Compound; Case; Method; Remark; Result
Ga_Ni in the outermost plane of the ferromagnetic Ni(100) surface; -; RPBE on rescaled rev-vdW-DF2 geometries; the same calculation in rev-vdW-DF2 missed its lab check on pure metals; "Ga_Ni defect formation energy with chemical potentials from gas-phase GaH3 minus 3/2 H2 for Ga and the ferromagnetic elemental solid for Ni -2.61 eV; energy change on moving the impurity to this site from an equivalent site 5.2 Å below the surface -0.51 eV"
Pd_Ti defect at a depth of 2.8 Å in Si/Ti-terminated C54-TiSi2(131); c > b > a cell setting; r2SCAN+rVV10 on rescaled rev-vdW-DF2 geometries; the same calculation in rev-vdW-DF2 missed its lab check on pure metals; "substitutional energy of Pd at the Ti site (μ_Pd and μ_Ti from the pure solids) 1.63 eV; energy change on moving the impurity to this site from an equivalent site 4.6 Å below the surface 0.28 eV"